Calculated properties

| Compound | Symmetry | System | Functional | Result |
|---|---|---|---|---|
| CoGa3Ti2 | #123 | - | DFT-r2SCAN | volume 14.2 Å³/atom |
| AgBa2Br6Rb | #146 | - | optB88-vdW | calculated band gap 3.06 eV |
| CsHO | #36 | +3% biaxial strain in the (001) plane | DFT-HSE06 | calculated band gap 5.07 eV |
| Ca2Ga3Si | Cm | - | DFT-r2SCAN | density of states within about 0.2 eV of the Fermi level 0.344 states/eV per atom; Drude plasma energy (mean over directions) 3.735 eV; resistivity times mean free path, ρλ (mean over directions) 21.10 10⁻¹⁶ Ω m² |